r2SCAN meta-GGA predicts that the neutral Au vacancy (12-fold site) in PtAu₃In₂ in No. 12 (pure-element reservoirs, 36-atom supercell) (remark: doubtful: it includes the strain energy of another functional's geometry) has a formation energy E_f of 0.1 eV. PET-OMat-S (machine-learned potential) gives the neutral Ni vacancy in HfNi₄Si₂ in No. 136 (pure-element reservoirs, 28-atom supercell) a formation energy E_f of 1.8 eV. vdW-DF-C09 gives the neutral Pt vacancy in ZrPtIn in No. 216 (pure-element reservoirs, 24-atom supercell) (remark: doubtful: it includes the strain energy of another functional's geometry) a formation energy E_f of 3.0 eV. HSE06 hybrid DFT gives the neutral P vacancy (4-fold site) in RbZn₄P₃ in No. 166 (pure-element reservoirs, 32-atom supercell) (remark: doubtful: it includes the strain energy of another functional's geometry) a formation energy E_f of 2.3 eV. r2SCAN meta-GGA predicts that the neutral Se vacancy (site 2 of 3) in Cd₇Se₅Te₂ in No. 119 (pure-element reservoirs, 28-atom supercell) (remark: doubtful: the cell's symmetry or starting geometry may have kept it from a lower structure) has a formation energy E_f of 3.0 eV. r2SCAN meta-GGA predicts that a neutral Ir vacancy (site 1 of 3) in Ca2Ir4Ga3Sn in P-4m2 (30-atom cell, from the pure elements) has a formation energy E_f of 1.1 eV. DFT (PBEsol) gives the neutral Nb vacancy in Nb₂V₃Al in No. 166 (pure-element reservoirs, 24-atom supercell) a formation energy E_f of 4.3 eV. DFT (PBEsol) predicts that the neutral Mg vacancy (next to 7 Mg and 7 Pd) in Mg₄Pd₃ in No. 148 (supercell size: 28 atoms, chemical potential limit: Mg-rich) (remark: doubtful: a label or description may not fit the structure that was computed) has a formation energy E_f of 0.2 eV. r2SCAN meta-GGA predicts that a neutral He interstitial in BaMnWO6 in P312 (27-atom cell, from the pure elements) has a formation energy E_f of 0.4 eV. PET-OMAD-S (machine-learned potential) gives the neutral Bi vacancy (site 2 of 2) in Bi₃AsSe₂ in No. 15 (pure-element reservoirs, 36-atom supercell) a formation energy E_f of -0.1 eV. r2SCAN+D3(BJ) predicts that neutral antisite Zr on the Ba sublattice in Ba₂YZrO₆ in No. 12 (pure-element reservoirs, 30-atom supercell) (remark: doubtful: it includes the strain energy of another functional's geometry) has a formation energy E_f of -4.5 eV. HSE06 hybrid DFT predicts that the neutral Ti vacancy (6-fold site) in HfTi₂VO₈ in No. 8 (pure-element reservoirs, 36-atom supercell) has a formation energy E_f of 11.7 eV.